DFT results

| Compound | Space group | Method | Theoretical band gap [eV] |
|---|---|---|---|
| Ba1 Mn2 O3 | Immm | r2SCAN+U | 1.87 |